GGA-PBEsol predicts that the band of the rock of CH3 bonded to Si (mixed with the antisymmetric Si-C stretch of CH3 bonded to Si; the 2nd highest in wavenumber of 3 such; 2 modes per cell) at the reacting site before the step O-SiMe3* + InMe3 → O-InMe2* + SiMe4 (earlier: SiMe3(NMe2) binds at O-H and loses NMe2 as HNMe2) on low-cristobalite SiO2(101) (single-silanol coverage: 4.9 nm⁻²) (A_cell = 1.6 nm²) (remark: not checked against measurements) has an I_IR per cell (E ⊥ surface) of 0.0 km/mol.